According to r2SCAN meta-GGA, a film, in (110) orientation, of GaNiSc₂ (~9 Å thick, indexed on the ordered crystal's axes, outermost Ni replaced by Co) has a work function Φ of 3.76 eV.